- amorphous BN with sp² bonding, reaction B-N + H2 → B-H + H-N of one molecule with one B-N bond, attack on the B of an BN3 unit at one 1.48 Å bond chosen for a low saddle point, leaving N shared by 3 B at 102° and 143° to that bond: transition-state theory on r2SCAN+rVV10 (remark: not checked against measurements; the glass is a bond-switching model; the highest of 3 saddles; the H passes by way of another atom; no tunnelling or back reaction) log10(A/s⁻¹) at 25 °C (ZPE term included in A) 9.6, log10 rate coefficient (s⁻¹, molecule already at the bond, 400 °C) 7.0, lg r at 400 °C (reaction frequency r per bond in s⁻¹, gas uptake equilibrated at 1 bar) 4.4, log10(A/s⁻¹) at 400 °C (ZPE term included in A) 9.8, log10 rate coefficient (s⁻¹, molecule already at the bond, 900 °C) 8.1, lg r at 900 °C (reaction frequency r per bond in s⁻¹, gas uptake equilibrated at 1 bar) 5.3
- SiBrN(CH$_{3}$)$_{2}$/t-MoSi$_{2}$(112) (Si-terminated): rev-vdW-DF2 Bader net charge Q$_{ads}$ -0.36 e, work function change upon adsorption at one adsorbate per 1.24 nm² -0.62 eV, highest-frequency harmonic mode of the adsorbate 3030 1/cm
- SiO2 on Si0.75Ge0.25(110) strained to Si, Ge atom (bonded to 3 Si at 2.38 to 2.39 Å and 1 Ge at 2.44 Å; 6.8 Å into the Si0.75Ge0.25 from the interface) in a stack: PBEsol ΔSCF on HSE06 geometries (remark: atoms' shifts narrowly missed their lab check; one small model of the interface) germanium 2p binding energy minus its average over the interior of the Si$_{0.75}$Ge$_{0.25}$ 0.03 eV, initial-state contribution to the Ge 2p core-level shift relative to the mean line inside the Si$_{0.75}$Ge$_{0.25}$ 0.03 eV, final-state contribution to the Ge 2p core-level shift relative to the mean line inside the Si$_{0.75}$Ge$_{0.25}$ 0.00 eV
- MoO$_{2}$F$_{2}$ + Zn(C$_{2}$H$_{5}$)$_{2}$ → MoO$_{2}$(C$_{2}$H$_{5}$)F + Zn(C$_{2}$H$_{5}$)F (gas-phase ligand exchange): ωB97M-V//ωB97X-D3(BJ) Eckart-barrier tunneling enhancement factor at the highest saddle point at 100 °C 1, Eckart-barrier tunneling enhancement factor at the highest saddle point at 200 °C 1, Eckart-barrier tunneling enhancement factor at the highest saddle point at 300 °C 1, Eckart-barrier tunneling enhancement factor at the highest saddle point at 400 °C 1
- adsorbed zinc cluster of 6 atoms on the clean Ti-terminated TiN(111) surface, lowest-lying isomer found, unreacted with the support: PBEsol (remark: the same calculation in r2SCAN+rVV10 missed its lab check; includes a change of the slab's own moment; a larger cell may hold a lower, longer shape; the slab's magnetism may be an artefact) energy required to detach a single atom from the cluster onto the bare surface as an isolated adatom 0.42 eV
- H⁻ + TiH$_{2}$Cl⁺ (rearranged) ion-pair channel of gas-phase TiH$_{3}$Cl under electron impact: B2GP-PLYP-D3(BJ)//ωB97X-D3(BJ) (remark: not checked against measurements) thermodynamic threshold energy at 0 K 9.11 eV
- NH$_{2}$OH binding to [In(H$_{2}$O)$_{6}$]³⁺ in water (giving [In(NH$_{2}$OH)(H$_{2}$O)$_{5}$]³⁺ + H$_{2}$O), ligand, in any protonation state: hydroxylamine: ωB97M-V/SMD//B3LYP-D4 with 12 explicit outer waters plus a DLPNO-CCSD(T) correction found without them (remark: the same calculation in ωB97M-V/SMD missed its lab check; the method's mean absolute error on like measurements is 2.3 log units) log K for binding at 25 °C 4.0
- the reactant complex of the gas-phase ligand exchange SiCl(CH3)3 + Al(CH3)3 → Si(CH3)4 + Al(CH3)2Cl, singlet: PBE0-D3(BJ)//ωB97X-D3(BJ) (remark: not checked against measurements) H − H(separated reactants) at 298 K -37.0 kJ mol⁻¹
- amorphous In-Ga oxide (In:Ga = 1:1), O atom (bonded to 2 In and 2 Ga; to 1 In and 2 Ga without the defect; 2.62 Å from the defect) at interstitial H (charge -1; as a hydroxyl; nearest metals In at 2.4 Å, Ga at 2.5 Å, In at 2.5 Å, In at 2.7 Å and Ga at 3.0 Å): HSE06 on r2SCAN geometries (remark: such values missed their lab check; a learned potential made the glass; metals trap two of the electrons, and in HSE06 such forms are almost never as stable as charge +1; includes a lasting rearrangement of the glass) ¹⁷O C_Q 4.07 MHz
- an O vacancy near the interface of amorphous Al2O3 on amorphous InGaZn4O7, 6.7 Å into the amorphous InGaZn4O7 from interface 2, at a site bonded to 1 Ga + 1 In + 1 Zn: HISS (remark: one site in one model; shallow levels aren't counted; a lower structure may be missing) thermodynamically stable charge state with E$_{F}$ at the valence band maximum of amorphous InGaZn$_{4}$O$_{7}$ 2 e, stable charge q with the Fermi energy at the amorphous InGaZn$_{4}$O$_{7}$ conduction-band edge 0.00 e
- gaseous Hf(NH2)(NMe2), name: amido(dimethylamido)hafnium: ωB97M-V//ωB97X-D3(BJ) (remark: more diffuse functions might bind the anion more) contribution of hafnium 5d atomic orbitals to the molecular orbital holding the excess electron in the relaxed anion 92 %, fraction of the relaxed anion's excess-electron orbital outside the occupied free-atom shells 7 %, r.m.s. radius of the attached electron's orbital in the geometry-optimised anion 1.8 angstrom
- N on O's site in amorphous In-Zn oxide (In:Zn = 5:1), charge +1, as N bonded to an O, with O bonded to In at 2.21 Å, In at 2.25 Å, and N bonded to Zn at 1.96 Å, In at 2.21 Å, In at 2.27 Å: r2SCAN (remark: a learned potential made the glass) R_O-N 1.531 angstrom, wavenumber of the highest harmonic normal mode of the defect in a frozen host 750 1/cm, net charge on that O (Bader partitioning) -0.91 e, net charge on that N (Bader partitioning) -0.89 e